First-principles data

1. Sn4Ni3 in C2/m, #12: PBEsol + Boltzmann transport (remark: the same calculation in r2SCAN missed its lab check) phonon-limited resistivity at 373 K (xx, along a) 23.1 μΩ cm, phonon-limited resistivity at 373 K (yy, along b) 11.1 μΩ cm, phonon-limited resistivity at 373 K (zz) 20.6 μΩ cm, phonon-limited resistivity at 373 K (xz) 7.71 μΩ cm, phonon-limited resistivity at 373 K (averaged over directions) 15.4 μΩ cm